{"formula": "the aqueous cleavage of the Ge-O bond of Ge(OH)F2-OSiH3 (a cluster model of SiGe's oxide) by water", "case": "3 further explicit waters, in pure water, associative path", "xc": "ωB97M-V/SMD//B3LYP-D4", "remark": "this method missed its lab check; no saddle was found, so a constrained structure stands in for it; in ωB97M-V/SMD it lies below a neighboring minimum, so is no barrier from that side", "Gibbs energy of the first transition state relative to the separated reactants (Ge-O forms, 25 °C) [kJ/mol]": 17.3}
{"formula": "amorphous InGaZnO4", "case": "Ga atom (bonded to 4 O; 3.81 Å from the defect) at an O vacancy with one H 3.5 Å away (charge -1; as H on metal; the missing O was bonded to 3 In and 1 Ga; the metals nearest to the vacant site are In at 1.6 Å, In at 1.8 Å, In at 2.2 Å, Zn at 3.5 Å and Ga at 3.6 Å)", "xc": "HSE06 on r2SCAN geometries", "remark": "such values missed their lab check; a learned potential made the glass; metals trap two of the electrons, and in HSE06 such forms are almost never as stable as charge +1; the sign means little, as η is near 1", "quadrupole coupling C_Q of ⁷¹Ga [MHz]": -15.6}
{"formula": "(2×1)-reconstructed Si0.5Ge0.5(100) surface with each dimer atom terminated by one hydrogen atom", "case": "etch step Cl2(g) → Cl (on a further Si) + Cl (on the site's neighbour Si), with the surface's Si-Si parted, and Si-H formed (the first reaction of Cl2 near the Si-Si back bond of (*GeH)(*Si)2SiH), near the site: one Si that starts bonded to Si at 2.35, Ge at 2.38, Ge at 2.40 and Ge at 2.41 Å, 1.22 nm² cell", "xc": "transition-state theory on HSE06-D3(BJ)//r2SCAN+rVV10", "remark": "r2SCAN+rVV10 missed its lab check on barriers; another bond may react more easily; its electronic state is in doubt; one random arrangement of the alloy; the path was followed in a higher electronic state", "log10 of the rate of crossing the barrier in s⁻¹ (from the gas at 1 Torr, per free site, 25 °C)": -1.0, "log10 of the rate of crossing the barrier in s⁻¹ (from the gas at 1 Torr, per free site, 250 °C)": 0.7, "log10 of the rate of crossing the barrier in s⁻¹ (from the gas at 1 Torr, per free site, 600 °C)": 1.8, "log10 of the rate constant of crossing the barrier in s⁻¹ (from the adsorbed state, 25 °C)": 4.1, "log10 of the rate constant of crossing the barrier in s⁻¹ (from the adsorbed state, 250 °C)": 7.8, "log10 of the rate constant of crossing the barrier in s⁻¹ (from the adsorbed state, 600 °C)": 9.7}
{"formula": "AuAl2", "sg": "Fm-3m", "case": "Mg on Al's site, rich limits set by the pure elements or spontaneous vacancies, ignoring other compounds", "xc": "r2SCAN", "remark": "not checked against measurements", "solution energy (Au-rich, Mg from bulk Mg) [eV]": -0.64, "solution energy (Al-rich, Mg from bulk Mg) [eV]": 0.09}
{"formula": "monoclinic hafnium oxide", "case": "substitutional Os impurity at the Hf site (Os_Hf), charge +2, spin 1, about C1 symmetry, nucleus: O with 1 Os at 2.01 Å and 3 Hf at 2.19 to 2.32 Å, 2.01 Å from the atom with the most spin", "xc": "HSE06", "principal ¹⁷O hyperfine value (smallest in size) [MHz]": -2.96, "principal ¹⁷O hyperfine value (middle in size) [MHz]": 4.46, "principal ¹⁷O hyperfine value (largest in size) [MHz]": -11.7, "core-polarization part of the isotropic ¹⁷O hyperfine coupling [MHz]": 3.44}
{"formula": "α-cristobalite SiO2(101) with 4.9 single silanols per nm²", "case": "reaction O-H* + SiHMe3 → O-SiMe3* + H2 (first ligand exchange), 1.63 nm² cell", "xc": "transition-state theory on r2SCAN+rVV10", "remark": "this method missed its lab check on barriers", "log10 of the rate of crossing the barrier in s⁻¹ (from the gas at 1 Torr, per free site, 100 °C)": -14.4, "log10 of the rate of crossing the barrier in s⁻¹ (from the gas at 1 Torr, per free site, 200 °C)": -11.2, "log10 of the rate of crossing the barrier in s⁻¹ (from the gas at 1 Torr, per free site, 300 °C)": -9.0, "log10 of the rate of crossing the barrier in s⁻¹ (from the gas at 1 Torr, per free site, 400 °C)": -7.5, "log10 of the rate constant of crossing the barrier in s⁻¹ (from the adsorbed state, 100 °C)": -8.7, "log10 of the rate constant of crossing the barrier in s⁻¹ (from the adsorbed state, 200 °C)": -4.4}
{"formula": "aqueous reaction of water with the SiGe model cluster SiH2(GeH3)-GeH3 that breaks the Si–Ge bond", "case": "no explicit water beyond the model, etchant concentration 1 mol·L⁻¹, direct mechanism, no adduct formed", "xc": "DLPNO-CCSD(T)/CBS//B3LYP-D4 plus ωB97M-V/SMD solvation", "remark": "this method missed its lab check", "Gibbs energy of the reactant complex relative to the separated reactants (25 °C) [kJ/mol]": 12.0, "Gibbs energy of the transition state relative to the separated reactants (Si-O forms, Si-Ge breaks and H transfer, 25 °C) [kJ/mol]": 171.9, "Gibbs energy of the product complex relative to the separated reactants (25 °C) [kJ/mol]": -30.0}
{"formula": "ordered Hf0.5Zr0.5O2", "sg": "Pc", "case": "substitutional C impurity at the O site (C_O), O site, 2 Hf + 2 Zr neighbours at a mean 2.19 Å, net moment 1 μB at charge +3 and 0 μB at charge +2", "xc": "HSE06", "remark": "it has rearranged away from the named sites; such values missed their lab check", "emission width at 0 K (electron capture at charge +3) [eV]": 0.49}
{"formula": "amorphous Ga-Zn oxide (Ga:Zn = 1:5)", "case": "O atom (bonded to 2 Ga and 1 Zn; 3.28 Å from the defect) at an O vacancy holding one H (charge +1; as H on metal; the missing O was bonded to 1 Ga and 3 Zn; nearest metals Ga at 1.8 Å, Zn at 2.1 Å, Zn at 2.6 Å, Zn at 2.8 Å and Ga at 3.2 Å)", "xc": "r2SCAN", "remark": "not checked against measurements; a learned potential made the glass; without the cell's charged background, about 0.2 eV higher per unit of positive charge; with the core hole its sign may differ", "initial-state O 1s binding-energy shift (relative to its element's mean in the defect-free film) [eV]": 0.38, "initial-state O 1s binding-energy shift (relative to the same atom without the defect) [eV]": 0.08}
{"formula": "hafnon (hafnium silicate)", "case": "substitutional Ni impurity at the Hf site (Ni_Hf), charge -1, spin 3/2, about Cs symmetry, nucleus: Ni with 6 O at 1.99 to 2.13 Å, part of the defect and with the most spin", "xc": "HSE06", "remark": "transition-metal guests' couplings missed their lab check; the orbital term is left out, and may be large", "axial ⁶¹Ni hyperfine coupling b (A∥ = a + 2b) [MHz]": 15.0}
{"formula": "germanium (Ge)", "case": "Ga–O complex (Ga_Ge–O_i), at the measured lattice, charge -1, atom: O with 2 Ge at 1.79 to 1.81 Å, part of the defect", "xc": "HSE06 ΔSCF on r2SCAN geometries", "remark": "such values missed their lab check; one k-point can split like atoms by about 0.3 eV", "core-level O 1s binding-energy shift (relative to interstitial O at charge 0) [eV]": -0.32}
{"formula": "O-deficient, Y-doped monoclinic Hf0.75Zr0.25O2 (P21/c), 12.5% of cation sites holding Y and 3.12% of O sites empty for charge neutrality", "case": "zero stress, one Hf21Zr7Y4O62 special quasirandom structure (SQS)", "xc": "r2SCAN", "shortest edge of the pseudocubic cell [Å]": 5.171, "middle edge of the pseudocubic cell [Å]": 5.211, "longest edge of the pseudocubic cell [Å]": 5.330}
{"formula": "clean Mo(110)", "case": "band of the antisymmetric C-H stretch of CH3 bonded to three Mo (the lower in wavenumber of 2 such; one mode per cell) at the reacting site after the step AlMe3 → AlMe2* + Me*, 1.1 nm² per periodic cell", "xc": "PBEsol", "remark": "the product may have lower forms", "mean length of the stretching bonds [Å]": 1.136}
{"formula": "β-silicon nitride", "case": "Hf–Mg complex (Hf_Si–Mg_Si), spin magnetic moments of 1 and 0 μB in charge states -1 and -2, respectively", "xc": "HSE06", "remark": "from an extrapolated curve; such barriers missed their lab check, and real ones can be far lower", "classical capture barrier from the configuration-coordinate curves (hole capture at charge -2) [eV]": 0.26}
{"formula": "aqueous Si-O scission with H3PO4 as the etching species (Si(OSiH3)(OH)2-OSiH3 cluster for SiO2)", "case": "1 further explicit water, etchant at 1 mol/L, a second alternative to the lowest path found, associative path", "xc": "r2SCAN-D4/SMD//B3LYP-D4", "remark": "this method missed its lab check; a structure keeps a stray imaginary mode", "Gibbs energy barrier at 25 °C (largest rise from the reactants or any minimum reached first) [kJ/mol]": 73.0}
{"formula": "W2N", "sg": "I41/amd", "case": "free-standing 0.46 nm diameter [100] nanowire, 6 atoms per repeat, as W4N2", "xc": "RPBE on rescaled r2SCAN geometries", "remark": "run without spin, though it may be magnetic", "density of states at the Fermi level [states/(eV atom)]": 1.01}
{"formula": "second intermediate formed when H3PO4 with H3O⁺ cleaves the Si–N bond of the silicon nitride cluster model Si(NH2)F2–N(SiH3)2 in water", "case": "3 further explicit waters, etchant at 1 mol/L, its parts already together, associative path; at this point: adduct", "xc": "ωB97M-V/SMD//B3LYP-D4", "Si-N Wiberg bond order (bond to the leaving group)": 0.64, "intrinsic atomic orbital charge on the central Si [e]": 1.86, "intrinsic atomic orbital charge on the leaving N [e]": -1.33}
{"formula": "amorphous In-Zn oxide (In:Zn = 1:3)", "case": "In atom (bonded to 6 O; 3.49 Å from the defect) at interstitial H (charge +1; as a hydroxyl; nearest metals Zn at 2.2 Å, Zn at 2.5 Å, In at 2.7 Å, In at 2.8 Å and Zn at 2.8 Å)", "xc": "r2SCAN", "remark": "such values missed their lab check, which had only other elements; a learned potential made the glass; the sign means little, as η is near 1", "quadrupole coupling C_Q of ¹¹⁵In [MHz]": -200, "field-gradient asymmetry η": 0.99}
{"formula": "thermal ALD of HfSi on Si-terminated HfSi(210) (axes b < c < a) from Hf(CH3)2Cp2, then SiH2I2", "case": "doses: 10 Pa for 2 s then 100 Pa for 10 s, with 5 s purges", "xc": "a mean-field microkinetic model on r2SCAN+rVV10//rev-vdW-DF2 (worse than guessing on published processes)", "remark": "this model missed its lab check; the model has no sink for the precursor's carbon, so any that stays limits growth; no growth of HfSi, with solid SiC favoured; that may be false, as this functional puts deposition too far uphill", "net Hf growth per cycle (400 °C) [atoms/nm²]": 0.00, "net Si growth per cycle (400 °C) [atoms/nm²]": 0.00}
{"formula": "Al(CH3CH(CH2)CH3)3 on the Al/Ru-terminated RuAl(110) surface", "xc": "r2SCAN+rVV10//rev-vdW-DF2", "remark": "the same calculation in rev-vdW-DF2 missed its lab check on binding energies; the slab's lower magnetic state isn't used", "harmonic free energy of adsorption at 10 Pa (200 °C) [eV]": -1.57, "harmonic free energy of adsorption at 10 Pa (300 °C) [eV]": -1.25, "harmonic free energy of adsorption at 10 Pa (400 °C) [eV]": -0.92}
{"formula": "clean Pt(111)", "case": "ordered monolayer of the thiol C11H24OS (R-SH → RS* + ½ H2, R = 11-hydroxyundecyl), 3.75 molecules/nm², 1 per cell", "xc": "BEEF-vdW on rev-vdW-DF2 geometries", "remark": "this kind of calculation missed its lab check; such changes were mostly too negative", "change in work function on coating [eV]": -2.06}
{"formula": "barium and tantalum co-doped ZrO2, monoclinic P21/c polymorph, 6.25% and 12.5% of cation sites respectively", "case": "zero stress, one Zr26Ta4Ba2O64 special quasirandom structure (SQS)", "xc": "LDA", "remark": "not checked against measurements", "mean optical permittivity": 5.40}
{"formula": "additional H atom in a-Ta50C25N25", "case": "1.91, 2.01 and 2.02 Å from nearby tantalum atoms, at one cell's lowest-energy site", "xc": "r2SCAN", "remark": "a learned potential made the glass", "vibrational frequency of H in the fixed host (lowest of three modes) [cm⁻¹]": 901, "vibrational frequency of H in the fixed host (middle of three modes) [cm⁻¹]": 1156, "vibrational frequency of H in the fixed host (highest of three modes) [cm⁻¹]": 1471}
{"formula": "amorphous Si2N2O surface bearing 1.7 NH2 groups, 3.4 OH groups and 3.4 NH groups per square nanometer", "case": "etch step (*O)SiF3 + HF(g) + HF(g) → *OH + HF(g) + SiF4(g) (HF breaking the last Si-O back bond, with a second HF as the proton's relay; once the site has reacted with 2 HF; the site also has a dative bond to *NH2), the Si whose 1.77 Å bond is severed, initially bonded to F (1.64, 1.64, 1.67 Å), N (1.75 Å) and O (1.77 Å), simulation cell of 1.18 nm²", "xc": "rev-vdW-DF2//r2SCAN+rVV10", "remark": "not checked against measurements; a proton is already shared or passed in the adsorbed state; one patch of a glass that a learned potential made; one site of one small amorphous model; other bonds change too; the reference surface relaxed to a lower form; the surface is metastable, as it has a lower form", "co-adsorption energy of both molecules before reaction (negative if bound) [eV]": -1.38}